Mo(110)/w-Al₀.₆₇Sc₀.₃₃N(0001)/Mo(110) capacitor in short circuit, 8 cation planes thick, ordered alloy with zigzag chains of the rarer cation, bcc Mo strained to fit the film, abrupt single-domain model, with 1/3 N removed for each outermost cation at its top interface, at the top electrode / PBEsol on r2SCAN+rVV10 geometries (remark: the same calculation in r2SCAN+rVV10 missed its lab check; includes any change in the interface's bonding) / Φn(P away from electrode) − Φn(P toward electrode): -0.17 eV
shorted metal-ferroelectric-metal structure of Pca2_1 Hf₀.₅Zr₀.₅O₂(001) with Ti-terminated TiN(111) as top and bottom electrodes, 8 cation planes thick, ordered alloy, rock-salt TiN strained to fit the film, abrupt single-domain model, polarization counted from cubic fluorite, with Mo in place of the metal of the electrode's first plane at its top interface, at the bottom electrode / TASK on r2SCAN+rVV10 geometries (remark: the same calculation in r2SCAN+rVV10 missed its lab check; includes any change in the interface's bonding) / Φn(P away from electrode) − Φn(P toward electrode): 0.72 eV
MFM capacitor at V = 0 (film: Pca21 Hf₀.₅Zr₀.₅O₂ (111), both electrodes: Ru (0001)), 6 cation planes thick, ordered alloy, hcp Ru strained to fit the film, abrupt single-domain model, polarization counted from cubic fluorite, with Mo in place of the metal of the electrode's first plane at its top interface, at the bottom electrode / PBEsol on r2SCAN+rVV10 geometries (remark: the same calculation in r2SCAN+rVV10 missed its lab check; includes any change in the interface's bonding) / Φn(P away from electrode) − Φn(P toward electrode): -0.26 eV
shorted metal-ferroelectric-metal structure of Pca2_1 ZrO₂(001) with Ti-terminated TiN(111) as top and bottom electrodes, 8 cation planes thick, rock-salt TiN strained to fit the film, abrupt single-domain model, polarization counted from cubic fluorite, with 1/2 N added for each outermost cation at its top interface, at the bottom electrode / PBEsol with a finer k-mesh on r2SCAN+rVV10 geometries (remark: the same calculation in r2SCAN+rVV10 missed its lab check; a band edge is near the Fermi level in r2SCAN+rVV10, so carriers may spill into the film; electrons in the film probably pin an interface's barrier; includes any change in the interface's bonding) / Φn(P away from electrode) − Φn(P toward electrode): 0.53 eV